Compound; Symmetry; System; Theory; Remark; Result
AlH(CH3)2 adsorbed on the mixed aluminum/iridium-terminated (110) face of IrAl already covered with 7.8 chlorine atoms per square nanometer; -; simulation cell of 1.02 nm² in the surface plane; r²SCAN+rVV10//rev-vdW-DF2; "the same calculation in rev-vdW-DF2 missed its lab check on clean surfaces; an adsorbed state may be short-lived; it may split as it lands"; adsorption energy (negative values indicate binding) -1.93 eV
Ni3Si; Pm-3m; Pt on Ni's site; PBEsol on r²SCAN geometries; not checked against measurements; solution energy of Pt relative to bulk Pt and bulk Ni 0.23 eV
aqueous cleavage of the Si-Ge bond of SiH2-Ge on an edge of a ten-atom cage cut from silicon and capped with H, as on a (100) face, with Si elsewhere (a cluster model of SiGe) by HF2⁻; -; 3 additional explicit water molecules, 1 M etchant, associative mechanism; LC-ωPBE-D3(BJ)/SMD//B3LYP-D4; "this method missed its lab check; the change with temperature is unreliable; rough, as its top isn't a saddle; ωB97M-V's barriers for Ge and SiGe are far above those from measured etch rates"; decadic logarithm of the Eyring–Polanyi rate per bond in s⁻¹ at 80 °C with etchant at 1 mol dm⁻³ -3.6
β-Si3N4(0001) with 6.0 NH2 and 6.0 NH per nm²; -; band of the symmetric N-H stretch of weakly hydrogen-bonded NH2 bonded to Si (3 modes per cell) at the reacting site before the step N-H* + Si(nPr)(OMe)3 → N-Si(nPr)(OMe)2* + MeOH, 1.5 nm² cell; r²SCAN+rVV10; such values missed their lab check in r2SCAN+rVV10; "intensity-weighted mean harmonic frequency 3498 cm-1; harmonic vibrational frequency upon H-to-D isotopic substitution 2529 cm-1"
AuAl2; Fm-3m; Rh migration by the vacancy mechanism, on Al's site, paired with a vacancy of Al; optB86b-vdW on r²SCAN geometries; the same calculation in r2SCAN missed its lab check; activation energy for diffusion with a frozen-in vacancy concentration 0.75 eV
reaction SiH2Cl2* → SiH2Cl* + Cl* on Si-terminated MnP-type RhSi(011) (axes b < a < c) precovered with 8.8 Cl per nm²; -; simulation cell of 1.58 nm² in the surface plane; r²SCAN+rVV10//rev-vdW-DF2; the same calculation in rev-vdW-DF2 missed its lab check on clean surfaces' barriers; "activation barrier relative to the adsorbed reactant 1.86 eV; saddle-point energy with respect to the gaseous reactant 1.51 eV"
amorphous Al2O3 with a surface OH density of 7.2 nm⁻²; -; "band of the O-H stretch of OH bonded to two Al (the lower in wavenumber of 2 such; one mode per cell), lateral cell size 1.1 nm²"; PBEsol; one small patch, and a learned potential made the glass; average bond length for the stretching mode 0.980 angstrom
Ir72Ta18N10 in the amorphous state; -; melt-quench model; PBEsol; a learned potential made the glass; DOS at the Fermi level 0.78 states/(eV atom)